Computed values

Within hybrid DFT (HSE06), a neutral titanium-site vacancy (VTi) in TiPd<sub>3</sub> (space group I4/mmm) (32-atom cell) is found to have a density of states within about 0.4 eV of the Fermi level of 0.461 states/eV per atom.
A neutral boron interstitial (B<sub>i</sub>) in Zr<sub>3</sub>IrN (space group Cmcm) (30-atom cell) was studied in AM05, where its density of states within about 0.4 eV of the Fermi level equals 0.621 states/eV per atom.
Within OFR2, In substituting for Sc (12-fold site) in Sc3AsTe (space group P21/m) (1 in 18) is found to have a density of states within about 0.4 eV of the Fermi level of 0.740 states/eV per atom.
Within hybrid DFT (HSE06), Hf2CoNiSi4 (space group Pm) is found to have a density of states within about 0.4 eV of the Fermi level of 0.260 states/eV per atom.
Within HISS, a neutral gold-site vacancy (VAu) in TiPtAuCu (space group I-4m2) (32-atom cell) is found to have a density of states within about 0.4 eV of the Fermi level of 0.303 states/eV per atom.
Within HISS, Rh substituting for Pd (site 2 of 2) in TiAl3-type Pd3In (space group I4/mmm) (1 in 24) is found to have a density of states within about 0.4 eV of the Fermi level of 0.318 states/eV per atom.
Sc4AsTe3 (space group Cmmm) was studied in BEEF-vdW, where its density of states within about 0.4 eV of the Fermi level equals 0.614 states/eV per atom.
Within hybrid DFT (HSE06), the neutral calcium self-interstitial (Ca<sub>i</sub>) in ordered Sr<sub>0.25</sub>Ca<sub>0.75</sub>Au (space group P4/mmm) (32-atom cell) is found to have a density of states within about 0.4 eV of the Fermi level of 0.535 states/eV per atom.